Calculated properties

4H-carborundum in P63mc, nearest-neighbor Mg_Si–V_C pair, 4H, charge state -1, S = 1/2, hexagonal C and quasi-cubic Si sites, approximately Cs symmetry by r2SCAN on HSE06 geometries => net spin on all the C atoms 0.25 electrons, net spin on all the Mg atoms 0.03 electrons, net spin on all the Si atoms 0.72 electrons